- gaseous Ta(NEtMe)3, name: tris(ethylmethylamido)tantalum: ωB97M-V//ωB97X-D3(BJ) (remark: the ion is at best metastable) weight of Ta-centered 5d orbitals in the relaxed anion's excess-electron orbital 44 %, weight of Ta-centered 6s orbitals in the relaxed anion's excess-electron orbital 36 %, portion of the geometry-optimised anion's extra-electron orbital falling outside the shells occupied in the free atoms 11 %, r_rms (added-electron orbital, anion at its optimized geometry) 2.4 Å
- gaseous Ta(NH2)5, name: pentaamidotantalum: ωB97M-V//ωB97X-D3(BJ) weight of Ta-centered 5d orbitals in the relaxed anion's excess-electron orbital 81 %, weight of H-centered 1s orbitals in the relaxed anion's excess-electron orbital 14 %, portion of the geometry-optimised anion's extra-electron orbital falling outside the shells occupied in the free atoms 5 %, r_rms (added-electron orbital, anion at its optimized geometry) 1.6 Å
- gaseous TaF3, name: tantalum trifluoride: ωB97M-V//ωB97X-D3(BJ) weight of Ta-centered 5d orbitals in the relaxed anion's excess-electron orbital 80 %, weight of Ta-centered 6s orbitals in the relaxed anion's excess-electron orbital 9 %, weight of F-centered 2p orbitals in the relaxed anion's excess-electron orbital 7 %, portion of the geometry-optimised anion's extra-electron orbital falling outside the shells occupied in the free atoms 5 %, r_rms (added-electron orbital, anion at its optimized geometry) 1.4 Å
- gaseous TaMe2, name: dimethyltantalum: ωB97M-V//ωB97X-D3(BJ) (remark: a ground state's spin is unsure) weight of Ta-centered 5d orbitals in the relaxed anion's excess-electron orbital 96 %, r_rms (added-electron orbital, anion at its optimized geometry) 1.5 Å
- gaseous TaCl4(NHtBu), name: (tert-butylamido)tetrachlorotantalum: ωB97M-V//ωB97X-D3(BJ) weight of Ta-centered 5d orbitals in the relaxed anion's excess-electron orbital 73 %, weight of Cl-centered 3p orbitals in the relaxed anion's excess-electron orbital 16 %, portion of the geometry-optimised anion's extra-electron orbital falling outside the shells occupied in the free atoms 7 %, r_rms (added-electron orbital, anion at its optimized geometry) 1.7 Å
- gaseous Ta(NtBu)F2, name: (tert-butylimido)difluorotantalum: ωB97M-V//ωB97X-D3(BJ) weight of Ta-centered 5d orbitals in the relaxed anion's excess-electron orbital 52 %, weight of Ta-centered 6s orbitals in the relaxed anion's excess-electron orbital 46 %, r_rms (added-electron orbital, anion at its optimized geometry) 1.9 Å
- gaseous Ta(NtBu)(NMe2)3, name: (tert-butylimido)tris(dimethylamido)tantalum: ωB97M-V//ωB97X-D3(BJ) (remark: the ion is at best metastable) weight of Ta-centered 5d orbitals in the relaxed anion's excess-electron orbital 72 %, weight of Ta-centered 6s orbitals in the relaxed anion's excess-electron orbital 10 %, weight of N-centered 2p orbitals in the relaxed anion's excess-electron orbital 6 %, r_rms (added-electron orbital, anion at its optimized geometry) 1.8 Å
- gaseous Ta(OEt)2, name: diethoxotantalum: ωB97M-V//ωB97X-D3(BJ) (remark: a ground state's spin is unsure) weight of Ta-centered 5d orbitals in the relaxed anion's excess-electron orbital 97 %, r_rms (added-electron orbital, anion at its optimized geometry) 1.5 Å